## 4H-SiC, doped with 10^20.1 cm⁻³ Al, grown at 1400 °C with anion share 1
VASP (PBEsol) results
log₁₀ of the hole density in cm⁻³: 19.57
supersaturation expressed as a chemical potential difference: 0.172 eV